Calculated properties

[BLYP+D3(BJ)] AlAs, (110)-oriented slab, about 10 Å thick: ionization potential = 5.01 eV
[GGA-PBE] CaSc2CO2 (No. 139), v_Ca^{0}, 30-atom cell, from the pure elements: E_f = 2.85 eV
[GGA-PBE] InN, (11-20) film, about 7 Å thick: EA = 4.83 eV
[r²SCAN] GaN: calculated bandgap energy = 2.52 eV [experiment: band gap = 3.4 eV (hexagonal)]
[GGA-PBEsol] HfPtS4 (No. 10), ultrathin sheet, 2 layers (remark: doubtful: the cells may differ in a second way, such as a distortion that only some of them made, so their differences needn't come from the stated change): calculated bandgap energy = 0.91 eV
[PET-MAD-S 1.6 (machine-learned potential)] hcp Au (P63/mmc), Pt substituting for Au, 1 in 36: energy of substitution = 0.10 eV
[GGA-PBE] (110)-oriented Pt surface, 9.8 Å film: surface energy = 1.84 J/m² [experiment: Pt (Fm-3m): mean surface energy = 2.28 J/m² (solid at melting point)]
[DFT-LDA] SrF2 (Pnma), (001) surface, 3.7 Å film: surface energy = 0.74 J/m² [experiment: SrF2 (fluorite, Fm-3m): surface energy = 0.42 J/m² (controlled cleavage)]
[PBE+D3(BJ)] Al3PN2 (No. 36) (remark: doubtful): hole effective mass (harmonic mean over directions) = 1.676 m_e
[PET-OMat-S (machine-learned potential)] Ti2VFe3 (P-3m1): VRH shear modulus G = 73.26 GPa, Hill-averaged Young's modulus = 194.6 GPa, highest Γ-point phonon frequency of the simulation cell = 289.7 cm-1, E_mix (ref. TiFe and VFe, both Pm-3m) = 4.459 meV/atom, Poisson's ratio (Voigt–Reuss–Hill average) = 0.328, polycrystalline longitudinal elastic wave velocity v_l = 6.421 km/s
[GGA-PBEsol] Cr3Se4 (C2/m), (001) surface, 16.8 Å film: average nearest-neighbour interatomic distance = 2.455 Å, slab thickness between the outermost nuclei = 16.04 Å, shortest interatomic contact = 2.343 Å
[GGA-PBE] Mg2HgZn2Te5 (No. 8), Li_Mg (site 2 of 2), 1 in 6: lattice parameter a = 7.812 Å, lattice constant b = 4.515 Å, length of lattice vector c = 18.67 Å, mean dopant–neighbour distance over the 4 closest atoms = 2.711 Å, change in cell volume per atom = -1.089 %
[GGA-PBE] (110)-oriented Na2SeO surface (No. 123), 8.2 Å film: electron work function = 4.00 eV
[PBE+D3(BJ)] WMoS4 (P-6m2), Cl substituting for S (next to 3 W), 1 in 16 (remark: doubtful): total spin moment m_s of the cell = 0.129 Bohr magnetons, largest local magnetic moment (spin contribution) = 0.029 Bohr magnetons
[r²SCAN] In2AlGaP3As (No. 8): highest Γ-point phonon frequency of the simulation cell = 423.2 cm-1, E_mix (ref. In2Ga2P3As and In2Al2P3As, both Cm) = 2.496 meV/atom
[optB88-vdW] TaWMo2S8 (No. 156), Ta_Mo^{0} (site 1 of 2), 36-atom cell: mean density of states in a window of roughly ±0.4 eV centred on E_F = 0.288 states/eV per atom
[HSE06@PBE] wurtzite MgS (No. 186), As_S, 4.17% As: calculated largest energy gap near the Fermi level = 2.235 eV, calculated ε(lowest unoccupied) − ε(highest occupied) = 1.289 eV, total spin moment m_s of the cell = 1 Bohr magnetons, largest local magnetic moment (spin contribution) = 0.242 Bohr magnetons
[GGA-PBE] FePd (No. 166), v_Pd^{0}, 32-atom cell: mean outward NN displacement Δr around the defect = -0.050 Å, greatest distance moved by any host atom = 0.057 Å
[GGA-PBEsol] (110)-oriented Mn2CoNi surface (No. 123), 4.0 Å film: mean density of states in a window of roughly ±0.2 eV centred on E_F = 1.238 states/eV per atom, largest local magnetic moment (spin contribution) = 3.187 Bohr magnetons
[GGA-PBE] ordered Mg0.5Zn0.5Se (No. 186), Cu_Mg, under +1.2% of biaxial strain in the (0001) plane (on the ordered crystal's own axes), 1 in 8 (remark: doubtful: the moment doesn't fit the electron count, so bands are partly filled on this k-mesh): calculated largest energy gap near the Fermi level = 1.103 eV, calculated ε(lowest unoccupied) − ε(highest occupied) = 0.000 eV
[GFN1-xTB (tight binding)] NbWS3Se (No. 156), As_S (site 3 of 3), 8.33% As: mean density of states in a window of roughly ±0.4 eV centred on E_F = 0.632 states/eV per atom
[DFT-LDA] InGaNAs (P3m1) (remark: doubtful: it includes the strain energy of another functional's geometry): enthalpy of formation = -0.14 eV atom⁻¹
[r²SCAN] (11-20)-oriented ordered In0.2Al0.8Sb surface (No. 160), 4.5 Å film: ionization potential = 5.30 eV
[r²SCAN] PtIn2 (No. 225), Ir_Pt, 1 in 8: energy of substitution = 0.90 eV